Computed values

- MgFeSn2O6 in R3, neutral Sn-on-Fe antisite, 40-atom cell: DFT-r2SCAN (remark: doubtful) electronic density of states near the Fermi level (within about 0.4 eV) 0.041 states/eV per atom
- Hf3NbTi2C6 in C2/m, neutral Nb on the Hf site (NbHf) (site 1 of 2), simulation box of 24 atoms: mTASK electronic density of states near the Fermi level (within about 0.4 eV) 0.193 states/eV per atom
- CaMg6In4 in P-6m2, neutral missing In atom (VIn) (6-fold site), simulation box of 33 atoms: DFT-HSE06 electronic density of states near the Fermi level (within about 0.4 eV) 0.313 states/eV per atom
- BaMnPF in P4/nmm, neutral interstitial H atom (H_i), simulation box of 32 atoms: DFT-PBEsol electronic density of states near the Fermi level (within about 0.4 eV) 0.563 states/eV per atom, spin polarisation in the vicinity of the Fermi level -53.43 %, total spin magnetic moment of the cell 9.059 Bohr magnetons, largest atomic spin magnetic moment 1.501 Bohr magnetons
- Nb4AlC2P in P-6m2, neutral Al on the Nb site (AlNb) (site 1 of 2), simulation box of 32 atoms: r2SCAN+SOC electronic density of states near the Fermi level (within about 0.4 eV) 0.368 states/eV per atom
- Mg3NiIn3Ge2 in P31m, neutral In vacancy, 27-atom cell: GAM electronic density of states near the Fermi level (within about 0.4 eV) 0.383 states/eV per atom
- MoPd2Ge3 in Pmc21, neutral Mo-on-Pd antisite (5-fold site), 24-atom cell: MS0 electronic density of states near the Fermi level (within about 0.4 eV) 0.394 states/eV per atom
- Mg4Zr4Pd7Pt in Cm: DFT-PBEsol electronic density of states near the Fermi level (within about 0.4 eV) 0.613 states/eV per atom, MgZrPd2–MgZrPt2 mixing energy (P63/mmc endmembers as reference) -5.950 meV per atom
- CoIn5 in I4/mcm: DFT-PBEsol electronic density of states near the Fermi level (within about 0.4 eV) 0.556 states/eV per atom
- Fe3Ni5 in Cmmm, Ru at the Fe position (RuFe) (next to 4 Fe and 8 Ni), 1 in every 12 substituted: DFT-PBEsol electronic density of states near the Fermi level (within about 0.4 eV) 0.931 states/eV per atom, spin polarisation in the vicinity of the Fermi level -38.38 %, total spin magnetic moment of the cell 42.25 Bohr magnetons, largest atomic spin magnetic moment 2.748 Bohr magnetons
- Ti3MoAl2 in P-3m1, neutral Ti-on-Mo antisite, 54-atom cell: BEEF-vdW electronic density of states near the Fermi level (within about 0.4 eV) 0.678 states/eV per atom
- Co2AuSi4 in R-3m, Li at the Au position (LiAu), 1 in every 4 substituted: vdW-DF3-opt2 electronic density of states near the Fermi level (within about 0.4 eV) 0.387 states/eV per atom